Computed values

gaseous WHEt5, name: pentaethylhydridotungsten by ωB97X-D3(BJ) => max. bond angle C-W-H 139 deg